Relaxed structures from a DFT study of N on O's site near the interface of amorphous Al2O3 on amorphous InGa3Zn2O8

They can include metastable forms and reference structures, such as a clean host or a free molecule. Learned potentials proposed many of the starting structures, and made any amorphous part.

A periodic cell (Al52Ga30In10NO157Zn20, charge +3, net moment 2 μB), relaxed in r2SCAN:
270
Lattice="11 0 0 0 11 0 0 0 25.3497" pbc="T T T"
Ga 8.3 3.882 0.232
O 7.784 9.377 0.226
O 0.255 9.903 0.276
In 2.494 3.898 0.413
Zn 7.296 0.287 0.639
Zn 3.571 0.7 0.714
O 5.559 7.165 0.659
Ga 9.533 9.13 0.894
Ga 5.511 5.227 1.009
Ga 3.442 7.326 1.006
O 8.889 5.47 1.095
O 5.764 3.212 1.216
O 3.651 5.453 1.159
In 10.938 6.203 1.218
O 1.504 7.723 1.19
O 9.021 2.832 1.576
O 0.361 1.008 1.729
O 2.964 2.31 1.713
Zn 10.963 2.892 1.658
O 3.28 10.153 1.818
Zn 1.446 9.673 1.868
O 8.95 10.542 2.151
O 6.236 0.41 2.298
O 0.721 4.508 2.349
O 9.82 7.809 2.276
Ga 6.022 2.179 2.677
Zn 8.232 6.446 2.676
O 3.926 7.793 2.807
O 5.967 5.541 2.852
Ga 10.27 0.415 3.089
O 7.216 8.008 3.143
Zn 8.754 3.756 3.19
Ga 2.808 2.056 3.496
Ga 5.591 7.31 3.47
Ga 3.871 9.926 3.519
In 7.298 10.024 3.498
O 0.365 9.866 3.558
O 7.3 2.633 3.923
O 4.619 2.659 3.923
O 0.879 6.755 3.917
Ga 10.643 8.118 3.899
Zn 4.743 4.702 4.041
Ga 1.18 4.85 4.101
O 8.752 5.317 4.225
O 2.95 0.429 4.284
O 10.019 1.866 4.251
Zn 2.727 7.158 4.313
O 5.434 9.675 4.467
O 1.704 2.978 4.616
O 3.032 5.247 4.775
O 2.954 8.923 5.022
Zn 1.545 10.305 5.038
O 8.604 10.75 5.001
Ga 8.292 1.605 5.119
O 5.147 7.114 5.315
Ga 5.385 2.538 5.631
O 10.03 8.177 5.591
Zn 10.844 2.828 5.821
O 5.851 4.321 5.804
O 0.457 4.753 5.864
O 6.573 1.204 5.974
Ga 4.567 8.785 6.002
In 7.889 5.001 6.093
O 8.777 2.9 6.452
Zn 10.823 6.545 6.512
In 2.39 4.059 6.57
Zn 4.845 5.875 6.799
In 9.156 9.66 6.754
O 1.073 10.603 6.826
O 3.971 2.414 6.88
O 4.443 10.458 7.004
Zn 2.477 0.899 7.169
Ga 6.238 10.899 7.214
O 9.224 5.889 7.348
O 1.433 7.373 7.254
O 7.127 9.31 7.259
O 1.19 2.461 7.424
O 6.498 5.939 7.85
O 4.371 8.026 7.838
Ga 1.039 9.056 7.817
O 3.376 5.237 8.018
O 9.297 0.315 8.147
In 8.317 2.167 8.395
O 10.282 8.834 8.381
O 6.311 1.199 8.612
Ga 4.641 2.029 8.632
Zn 2.706 7.057 8.68
In 6.359 7.918 8.781
Ga 3.998 9.81 8.76
O 3.374 0.781 9.032
Zn 9.331 5.106 9.037
Ga 0.709 2.646 9.201
O 2.249 9.395 9.19
O 9.999 3.227 9.316
Ga 6.183 4.892 9.341
O 7.684 3.924 9.536
O 4.899 3.516 9.597
O 5.573 9.688 9.714
Ga 9.846 0.065 9.935
O 1.762 3.999 9.922
Ga 9.7 7.984 9.896
Ga 3.506 4.682 10.004
O 7.946 7.472 9.983
O 5.003 6.125 10.126
O 0.479 1.049 10.244
O 10.234 6.269 10.334
Zn 2.231 0.069 10.504
Zn 6.502 0.231 10.513
O 8.364 1.123 10.499
O 2.166 6.932 10.621
O 10.006 9.52 10.947
In 8.83 3.001 11.337
In 0.836 5.356 11.261
N 2.521 1.768 11.842
Zn 8.087 6.571 11.765
O 2.997 9.939 11.807
O 3.592 4.845 11.918
O 10.765 3.436 12.048
Ga 4.667 6.393 11.989
Ga 2.275 8.28 11.961
O 5.585 0.751 12.071
O 8.209 4.721 12.239
Ga 0.571 1.732 12.369
O 6.285 7.028 12.444
O 3.364 1.933 12.717
O 10.348 0.474 12.891
Ga 10.037 9.44 12.9
O 3.634 7.524 12.995
O 8.644 8.093 12.977
O 0.685 8.361 13.022
Zn 4.49 10.249 13.017
O 0.606 5.596 13.289
Ga 6.27 1.793 13.373
O 8.133 2.14 13.529
Zn 4.06 3.936 13.548
O 5.999 3.611 13.573
Ga 6.92 8.223 13.705
Al 7.79 4.107 13.842
O 1.037 2.547 13.949
O 6.312 9.951 13.902
Al 0.069 4.043 13.953
Al 0.707 7.062 14.264
Ga 9.407 0.849 14.649
O 9.453 4.088 14.695
O 3.473 9.41 14.703
O 9.638 9.958 14.673
O 7.445 5.597 14.822
O 4.2 5.69 14.939
Al 3.8 7.588 14.89
O 5.457 1.337 15.059
O 2.125 6.846 15.229
O 5.791 7.583 15.16
O 3.26 3.375 15.344
O 10.363 7.17 15.37
Al 6.308 10.815 15.447
Al 5.826 5.747 15.633
Al 2.295 10.245 15.63
Al 1.434 2.466 15.688
O 0.883 4.274 15.678
Al 2.571 5.11 15.72
Al 8.817 6.355 15.724
O 7.918 0.381 15.913
O 2.282 0.942 15.909
O 10.444 1.877 15.935
Al 9.982 8.862 16.028
Al 4.741 2.668 16.086
O 8.289 8.07 16.133
O 0.757 9.486 16.087
Al 9.661 3.469 16.437
O 5.777 4.075 16.445
O 5.694 9.708 16.647
Al 6.638 8.131 16.767
O 8.027 2.822 17.042
O 8.938 5.119 17.008
O 3.964 7.667 17.021
O 6.606 6.295 17.257
Al 7.24 4.387 17.419
O 2.885 10.159 17.405
Al 7.949 1.142 17.515
O 2.588 5.218 17.498
O 4.352 1.901 17.605
Al 4.331 9.251 17.643
O 1.576 2.541 17.672
Al 1.096 9.539 17.84
Al 2.708 1.056 17.851
Al 2.82 6.853 18.097
O 10.224 9.067 18.119
O 10.374 3.443 18.171
Al 1.228 4.292 18.296
O 1.442 7.916 18.343
O 6.558 0.517 18.394
O 9.42 0.775 18.438
O 0.975 0.18 18.527
Al 10.969 1.763 18.459
O 6.862 8.462 18.525
O 0.167 5.703 18.557
Al 9.505 5.016 18.94
Al 7.273 6.747 18.987
Al 10.766 7.378 19.009
O 7.518 4.721 19.141
O 9.022 6.815 19.116
Al 5.18 1.493 19.19
Al 9.524 10.249 19.347
O 4.629 9.308 19.412
O 3.408 0.874 19.585
Al 6.453 9.938 19.574
O 3.525 6.715 19.707
O 1.94 4.211 20.017
O 0.537 1.879 20.181
O 6.018 2.781 20.178
O 6.004 6.374 20.17
O 8.071 10.186 20.27
Al 1.064 0.15 20.451
O 5.617 0.335 20.618
Al 6.179 4.594 20.554
Al 4.905 7.739 20.562
O 2.166 9.73 20.562
O 9.852 4.675 20.666
O 0.19 7.454 20.726
O 10.544 10.28 20.745
Al 3.842 10.478 20.699
Al 3 5.438 20.795
Al 1.364 3.001 21.202
O 6.271 8.782 21.228
O 4.412 4.526 21.368
Al 1.756 8.141 21.517
Al 6.629 1.645 21.553
Al 0.111 5.775 21.566
O 3.666 8.222 21.812
O 8.309 2.324 21.943
O 1.884 6.244 21.897
Al 7.656 9.618 21.906
O 7.23 4.828 22.045
Al 8.896 4.165 22.082
O 2.733 2.412 22.218
O 1.048 0.414 22.253
O 0.517 3.979 22.372
O 3.923 10.912 22.516
Al 10.673 10.19 22.579
Al 4.177 3.331 22.652
O 9.135 9.053 22.718
O 7.046 0.106 22.769
O 9.843 5.937 22.835
O 5.653 2.385 22.866
O 0.874 8.836 23.025
Al 2.506 0.819 23.053
O 5.049 6.401 23.301
Al 6.604 5.746 23.428
Al 4.23 7.897 23.442
Al 9.303 7.445 23.531
Al 5.401 10.813 23.527
Al 8.721 1.698 23.566
O 10.037 0.531 23.896
O 9.315 3.563 23.899
Al 0.082 3.981 24.043
O 7.608 7.119 23.973
O 5.461 9.108 24.025
O 4.062 3.439 24.419
O 2.939 8.023 24.63
O 2.151 0.541 24.718
Al 5.728 2.594 24.773
O 6.654 4.581 24.817
Al 1.105 8.395 24.773
O 7.542 1.951 24.884
O 5.212 0.81 24.985
O 0.93 5.182 24.994
O 10.307 7.717 24.971
Al 6.611 8.181 25.026
O 0.599 2.618 25.057
Al 0.44 0.759 25.231

A periodic cell (Al52Ga30In10NO157Zn20, charge +5), relaxed in r2SCAN:
270
Lattice="11 0 0 0 11 0 0 0 25.3497" pbc="T T T"
Ga 8.289 3.876 0.237
O 7.777 9.372 0.234
O 0.258 9.898 0.292
In 2.486 3.889 0.426
Zn 7.275 0.277 0.633
Zn 3.572 0.723 0.739
O 5.554 7.148 0.651
Ga 9.53 9.134 0.898
Ga 5.513 5.213 1
Ga 3.44 7.299 0.996
O 8.875 5.469 1.096
O 5.774 3.209 1.218
O 3.652 5.435 1.175
In 10.923 6.203 1.211
O 1.507 7.717 1.195
O 9.007 2.837 1.595
O 0.355 1.024 1.737
Zn 10.953 2.905 1.67
O 2.953 2.321 1.752
Zn 1.456 9.643 1.879
O 3.24 10.268 1.951
O 8.952 10.542 2.159
O 6.239 0.425 2.307
O 9.816 7.809 2.282
O 0.697 4.527 2.369
Ga 6.043 2.192 2.683
Zn 8.22 6.466 2.663
O 5.984 5.537 2.841
O 3.927 7.806 2.782
Ga 10.271 0.424 3.085
O 7.204 8.026 3.141
Zn 8.734 3.803 3.18
Ga 5.583 7.307 3.426
Ga 2.811 2.074 3.534
In 7.302 10.037 3.49
O 0.352 9.866 3.561
Ga 3.875 10.043 3.618
O 4.633 2.675 3.928
Ga 10.627 8.121 3.907
O 7.301 2.657 3.956
Zn 4.731 4.719 4.011
O 0.886 6.785 3.956
Ga 1.177 4.887 4.11
O 8.776 5.356 4.225
O 10.043 1.86 4.273
Zn 2.743 7.197 4.269
O 2.941 0.509 4.474
O 5.454 9.761 4.514
O 1.71 3.021 4.641
O 3.046 5.284 4.78
O 2.971 8.951 5.036
Zn 1.498 10.274 5.041
O 8.581 10.771 5.017
Ga 8.329 1.639 5.134
O 5.169 7.146 5.292
Ga 5.447 2.594 5.612
O 10.06 8.204 5.622
Zn 10.874 2.852 5.816
O 5.883 4.377 5.792
O 0.473 4.783 5.887
Ga 4.602 8.802 5.989
O 6.638 1.293 6.057
In 7.926 5.043 6.089
O 8.823 2.947 6.478
Zn 10.845 6.56 6.519
In 2.415 4.094 6.557
In 9.176 9.7 6.741
Zn 4.878 5.896 6.767
O 1.103 10.647 6.838
O 4.02 2.464 6.866
Zn 2.578 0.928 6.993
O 4.49 10.495 6.997
Ga 6.283 10.933 7.21
O 1.408 7.407 7.334
O 7.171 9.351 7.331
O 1.233 2.486 7.449
O 9.247 5.916 7.379
O 6.519 5.972 7.845
O 4.412 8.061 7.824
Ga 1.052 9.11 7.827
O 3.389 5.267 8.033
O 9.315 0.393 8.123
In 8.308 2.207 8.404
O 10.292 8.994 8.456
Ga 4.665 2.052 8.61
O 6.321 1.194 8.665
Zn 2.774 7.119 8.661
Ga 4.048 9.842 8.724
In 6.385 7.938 8.8
O 3.389 0.816 8.993
Zn 9.371 5.104 9.05
Ga 0.741 2.693 9.194
O 2.302 9.427 9.178
Ga 6.22 4.919 9.321
O 10.03 3.222 9.461
O 4.944 3.534 9.593
O 7.714 3.945 9.576
O 5.544 9.667 9.795
Ga 9.716 7.98 9.884
Ga 9.79 10.982 9.873
O 1.761 4.048 9.976
Ga 3.545 4.68 9.956
O 7.975 7.423 9.991
O 5.016 6.147 10.096
O 0.493 1.043 10.309
O 10.338 6.294 10.268
Zn 2.265 0.046 10.377
O 8.369 1.093 10.532
Zn 6.443 0.258 10.553
O 2.265 7.148 10.647
O 9.96 9.505 10.979
In 1.013 5.581 11.213
In 8.856 2.96 11.369
O 2.912 2.116 11.499
Zn 8.09 6.546 11.769
O 3.514 4.963 11.894
Ga 4.627 6.505 11.911
Ga 2.268 8.456 12.021
O 2.811 10.192 11.96
O 5.477 0.788 12.112
Ga 0.46 1.446 12.187
O 8.386 4.711 12.288
O 10.828 3.163 12.367
O 6.285 6.956 12.455
N 2.971 2.286 12.693
O 10.274 0.365 12.944
Ga 9.971 9.389 12.935
O 3.71 7.7 12.957
O 8.623 8.037 13.014
O 0.357 5.714 13.143
O 0.671 8.422 13.051
Zn 4.46 10.245 13.063
O 1.962 1.811 13.361
Ga 6.275 1.773 13.395
O 6.03 3.606 13.488
Zn 4.16 4.033 13.504
O 8.132 2.13 13.562
Ga 6.888 8.18 13.709
Al 7.756 4.129 13.838
Al 10.858 4.191 13.831
O 6.309 9.929 13.898
Al 0.649 7.088 14.231
Ga 9.354 0.792 14.654
O 3.459 9.416 14.73
O 9.601 9.905 14.729
O 9.387 4.18 14.761
O 7.398 5.605 14.813
O 4.215 5.654 14.866
Al 3.799 7.602 14.879
O 5.46 1.317 15.07
O 2.126 6.779 15.067
O 1.03 4.101 15.166
O 5.761 7.57 15.172
O 3.29 3.313 15.36
O 10.366 7.116 15.408
Al 6.294 10.778 15.456
Al 2.597 5.069 15.593
Al 5.809 5.741 15.65
O 10.526 1.968 15.675
Al 8.803 6.301 15.724
Al 2.259 10.207 15.656
Al 1.504 2.453 15.754
O 7.903 0.362 15.927
O 2.243 0.903 15.913
Al 4.747 2.623 16.12
Al 9.964 8.815 16.081
O 0.739 9.439 16.115
O 8.281 8.012 16.152
Al 9.579 3.412 16.433
O 5.765 4.051 16.434
O 5.674 9.67 16.65
Al 6.639 8.106 16.781
O 7.99 2.773 17.036
O 8.896 5.079 17.031
O 3.885 7.634 16.965
O 6.564 6.268 17.272
Al 7.206 4.36 17.442
O 2.445 5.197 17.37
O 2.864 10.133 17.422
Al 7.907 1.1 17.543
O 4.327 1.861 17.63
O 1.564 2.549 17.645
Al 4.304 9.201 17.64
Al 2.692 1.012 17.891
Al 1.079 9.513 17.876
O 10.366 3.397 18.111
Al 2.765 6.803 18.061
O 10.202 9.05 18.136
O 1.402 7.872 18.338
O 6.522 0.479 18.401
O 9.419 0.756 18.409
Al 1.218 4.271 18.359
O 0.968 0.183 18.525
Al 10.955 1.744 18.519
O 6.848 8.436 18.531
O 0.134 5.657 18.581
Al 9.463 4.993 18.959
Al 7.249 6.725 19.005
Al 10.737 7.346 19.028
O 8.997 6.787 19.121
Al 5.152 1.456 19.226
O 7.502 4.681 19.154
O 4.604 9.264 19.402
Al 9.505 10.235 19.363
O 3.37 0.843 19.617
Al 6.428 9.902 19.592
O 3.512 6.654 19.651
O 1.961 4.177 20.019
O 0.541 1.879 20.198
O 6.006 2.743 20.19
O 5.981 6.336 20.173
O 8.049 10.181 20.272
Al 1.069 0.138 20.473
O 2.135 9.693 20.544
O 5.586 0.293 20.626
Al 6.159 4.558 20.576
Al 4.891 7.706 20.552
O 9.842 4.633 20.67
O 0.157 7.436 20.737
O 10.533 10.294 20.749
Al 3.822 10.424 20.722
Al 3.003 5.423 20.801
Al 1.375 2.986 21.236
O 6.263 8.75 21.211
O 4.402 4.5 21.378
Al 1.727 8.123 21.523
Al 6.621 1.61 21.577
Al 0.094 5.756 21.579
O 3.653 8.205 21.79
O 1.874 6.235 21.878
Al 7.638 9.596 21.914
O 8.301 2.301 21.955
O 7.218 4.809 22.049
Al 8.878 4.143 22.094
O 2.734 2.394 22.24
O 1.052 0.401 22.262
O 0.526 3.983 22.38
O 3.904 10.877 22.531
Al 10.66 10.187 22.593
Al 4.173 3.318 22.676
O 9.127 9.044 22.716
O 7.019 0.081 22.766
O 9.825 5.921 22.836
O 5.642 2.363 22.877
O 0.864 8.828 23.027
Al 2.505 0.802 23.077
O 5.035 6.388 23.278
Al 6.594 5.741 23.427
Al 4.221 7.886 23.433
Al 9.294 7.436 23.533
Al 5.385 10.796 23.541
Al 8.735 1.699 23.583
O 10.042 0.523 23.904
O 9.317 3.551 23.903
O 7.598 7.115 23.967
O 5.455 9.089 24.021
Al 0.082 3.979 24.053
O 4.061 3.426 24.439
O 2.934 8.016 24.627
O 2.155 0.532 24.743
Al 5.73 2.581 24.78
O 6.65 4.572 24.81
Al 1.099 8.392 24.777
O 7.542 1.942 24.888
O 5.208 0.795 25
O 0.928 5.182 25
O 10.3 7.715 24.973
Al 6.607 8.173 25.029
O 0.603 2.618 25.066
Al 0.443 0.756 25.25

A periodic cell (Al52Ga30In10NO157Zn20, charge +4, net moment 1 μB), relaxed in r2SCAN:
270
Lattice="11 0 0 0 11 0 0 0 25.3497" pbc="T T T"
Ga 8.304 3.884 0.239
O 7.79 9.373 0.23
O 0.263 9.9 0.284
In 2.5 3.897 0.42
Zn 7.299 0.282 0.641
Zn 3.579 0.709 0.727
O 5.565 7.156 0.654
Ga 9.539 9.131 0.896
Ga 5.52 5.222 1.006
Ga 3.451 7.318 1.002
O 8.892 5.473 1.097
O 5.78 3.211 1.22
O 3.66 5.447 1.17
In 10.941 6.206 1.216
O 1.515 7.722 1.191
O 9.022 2.836 1.586
O 0.364 1.016 1.736
O 2.965 2.316 1.728
Zn 10.966 2.899 1.663
Zn 1.453 9.66 1.877
O 3.272 10.188 1.86
O 8.956 10.544 2.156
O 6.243 0.416 2.302
O 9.826 7.811 2.279
O 0.72 4.518 2.357
Ga 6.036 2.183 2.682
Zn 8.236 6.453 2.675
O 5.982 5.54 2.85
O 3.938 7.801 2.799
Ga 10.274 0.423 3.091
O 7.22 8.015 3.147
Zn 8.751 3.77 3.193
Ga 2.81 2.066 3.51
Ga 5.596 7.309 3.458
Ga 3.88 9.969 3.549
In 7.305 10.03 3.496
O 0.362 9.869 3.564
O 7.302 2.641 3.944
O 4.627 2.668 3.923
O 0.888 6.773 3.929
Ga 10.639 8.122 3.906
Zn 4.739 4.709 4.023
Ga 1.182 4.872 4.104
O 8.767 5.329 4.229
O 2.952 0.458 4.341
O 10.027 1.869 4.264
Zn 2.74 7.178 4.293
O 5.447 9.717 4.487
O 1.709 2.998 4.63
O 3.042 5.266 4.776
O 2.967 8.937 5.028
Zn 1.537 10.299 5.041
O 8.595 10.763 5.011
Ga 8.309 1.622 5.137
O 5.161 7.135 5.311
Ga 5.41 2.564 5.621
O 10.03 8.181 5.603
Zn 10.852 2.849 5.817
O 5.869 4.346 5.8
O 0.466 4.775 5.872
O 6.6 1.247 6.018
Ga 4.586 8.803 5.996
In 7.91 5.02 6.097
O 8.799 2.921 6.479
Zn 10.832 6.558 6.525
In 2.399 4.078 6.561
In 9.159 9.678 6.746
Zn 4.865 5.88 6.777
O 1.078 10.63 6.829
O 3.983 2.444 6.868
O 4.463 10.484 7.006
Zn 2.493 0.927 7.123
Ga 6.257 10.92 7.222
O 1.421 7.404 7.295
O 7.141 9.331 7.299
O 1.189 2.487 7.444
O 9.242 5.886 7.373
O 6.503 5.962 7.85
O 4.385 8.055 7.837
Ga 1.045 9.095 7.837
O 3.387 5.252 8.018
O 9.284 0.356 8.141
In 8.301 2.194 8.419
O 10.28 8.909 8.405
O 6.306 1.204 8.643
Ga 4.65 2.055 8.611
Zn 2.75 7.09 8.658
Ga 4.011 9.834 8.743
In 6.358 7.936 8.798
O 3.369 0.83 9.012
Zn 9.329 5.107 9.064
Ga 0.708 2.676 9.206
O 2.265 9.451 9.197
Ga 6.193 4.914 9.334
O 10 3.228 9.452
O 4.914 3.526 9.603
O 7.685 3.939 9.563
O 5.544 9.691 9.764
Ga 9.797 0.032 9.91
O 1.73 4.065 9.916
Ga 9.696 7.982 9.876
Ga 3.514 4.674 9.97
O 7.951 7.438 9.98
O 4.997 6.134 10.117
O 0.452 1.044 10.261
O 10.28 6.288 10.302
Zn 2.288 0.118 10.469
O 8.338 1.111 10.526
Zn 6.434 0.268 10.552
O 2.216 7.085 10.614
O 9.96 9.509 10.948
In 0.955 5.52 11.215
In 8.849 2.963 11.388
O 2.425 1.943 11.739
Zn 8.086 6.566 11.765
O 3.506 4.909 11.892
O 2.897 10.09 11.911
Ga 4.633 6.432 11.962
Ga 2.276 8.394 11.983
O 5.464 0.822 12.095
Ga 0.534 1.548 12.218
O 10.798 3.254 12.329
O 8.302 4.72 12.26
O 6.277 6.987 12.444
O 10.267 0.429 12.863
Ga 9.994 9.421 12.898
N 2.821 2.171 12.986
O 3.662 7.614 12.968
O 8.621 8.075 12.992
O 0.678 8.428 13.028
Zn 4.455 10.285 13.061
O 0.397 5.723 13.166
Ga 6.249 1.798 13.391
O 8.109 2.159 13.544
O 5.977 3.624 13.515
Zn 4.043 3.861 13.461
Ga 6.887 8.207 13.696
O 1.708 1.91 13.761
Al 7.731 4.141 13.829
Al 10.891 4.2 13.858
O 6.305 9.956 13.886
Al 0.671 7.111 14.232
Ga 9.374 0.82 14.607
O 9.385 4.195 14.735
O 3.47 9.413 14.728
O 9.642 9.939 14.688
O 7.398 5.618 14.808
O 4.204 5.67 14.88
Al 3.796 7.591 14.871
O 5.47 1.332 15.083
O 2.119 6.811 15.122
O 1.015 4.147 15.242
O 5.769 7.585 15.16
O 3.298 3.332 15.397
O 10.367 7.145 15.387
Al 6.307 10.794 15.449
O 10.525 1.974 15.65
Al 1.557 2.429 15.643
Al 2.602 5.087 15.617
Al 5.802 5.747 15.635
Al 8.81 6.32 15.707
Al 2.294 10.213 15.678
O 7.923 0.366 15.907
O 2.314 0.899 16.017
Al 4.763 2.643 16.132
O 8.291 8.042 16.132
Al 9.977 8.843 16.05
O 0.752 9.466 16.113
Al 9.608 3.425 16.41
O 5.779 4.068 16.439
O 5.689 9.687 16.648
Al 6.647 8.116 16.765
O 8.01 2.787 17.013
O 8.917 5.096 17.014
O 3.929 7.63 16.988
O 6.588 6.283 17.259
Al 7.231 4.375 17.421
O 2.484 5.205 17.397
Al 7.934 1.112 17.519
O 2.877 10.101 17.452
O 4.358 1.889 17.649
O 1.565 2.554 17.645
Al 4.331 9.2 17.647
Al 2.71 1.033 17.886
Al 1.096 9.515 17.874
O 10.363 3.404 18.108
Al 2.789 6.814 18.068
O 10.218 9.055 18.135
Al 1.239 4.269 18.34
O 1.415 7.872 18.336
O 6.555 0.493 18.399
O 9.441 0.765 18.395
O 0.981 0.18 18.537
Al 10.986 1.758 18.496
O 6.863 8.446 18.522
O 0.152 5.658 18.578
Al 9.483 4.991 18.944
Al 7.266 6.732 18.987
Al 10.752 7.348 19.017
O 7.515 4.687 19.14
O 9.013 6.788 19.114
Al 5.179 1.467 19.223
O 4.63 9.274 19.412
Al 9.528 10.248 19.351
O 3.39 0.851 19.618
Al 6.453 9.913 19.583
O 3.527 6.671 19.665
O 1.971 4.186 20.019
O 0.549 1.884 20.194
O 6.026 2.753 20.196
O 6.002 6.346 20.166
O 8.072 10.187 20.267
Al 1.082 0.143 20.463
O 5.611 0.304 20.624
Al 6.18 4.569 20.565
Al 4.911 7.715 20.553
O 2.154 9.699 20.551
O 9.853 4.64 20.664
O 0.174 7.439 20.73
O 10.547 10.296 20.748
Al 3.839 10.436 20.714
Al 3.015 5.428 20.798
Al 1.385 2.991 21.227
O 6.286 8.756 21.215
O 4.419 4.51 21.374
Al 1.745 8.126 21.518
Al 6.637 1.62 21.574
Al 0.107 5.76 21.567
O 3.671 8.206 21.795
O 1.886 6.236 21.88
Al 7.66 9.605 21.907
O 8.316 2.308 21.954
O 7.233 4.815 22.047
Al 8.895 4.15 22.089
O 2.747 2.402 22.236
O 1.065 0.407 22.256
O 0.532 3.981 22.376
O 3.923 10.886 22.526
Al 10.677 10.19 22.585
Al 4.189 3.325 22.668
O 9.143 9.048 22.715
O 7.04 0.088 22.766
O 9.839 5.926 22.83
O 5.658 2.37 22.876
O 0.878 8.831 23.024
Al 2.518 0.808 23.067
O 5.052 6.391 23.287
Al 6.61 5.742 23.427
Al 4.235 7.888 23.435
Al 9.309 7.439 23.53
Al 5.402 10.801 23.537
Al 8.743 1.702 23.581
O 10.052 0.528 23.899
O 9.325 3.558 23.903
Al 0.092 3.98 24.049
O 7.613 7.116 23.968
O 5.467 9.094 24.021
O 4.074 3.436 24.432
O 2.946 8.016 24.625
O 2.16 0.536 24.731
Al 5.74 2.584 24.78
O 6.663 4.577 24.816
Al 1.112 8.393 24.774
O 7.552 1.943 24.888
O 5.217 0.801 24.994
O 0.938 5.183 24.996
O 10.314 7.714 24.97
Al 6.619 8.175 25.027
O 0.609 2.618 25.062
Al 0.45 0.757 25.243
